We ran HSE06 on an O vacancy near the interface of amorphous Al2O3 on ZnO(11-20) (2.1 Å into the amorphous Al2O3 from interface 1, at a site bonded to 3 Al) (remark: one site in one model; shallow levels aren't counted; a lower structure may be missing) and found that its stable charge across the gap of ZnO is 2 e.